Computed values

crystal, space group, method, energy separation ΔE to the next valence band [eV]
Cs₂RbAs, P6₃/mmc, r2SCAN+rVV10, 0.10